r2SCAN+rVV10 predicts that restructured a-SiO<sub>2</sub> terminated by free OH after adsorption of 2.8 HCl molecules per nm² (1.45 nm² slab cell) (remark: a rebuilt layer, which a real surface needn't reach; from a provisional projection; one patch of a glass that a learned potential made) has a mean H-O ICOHP (added H bonded to 1 O) of -9.38 eV.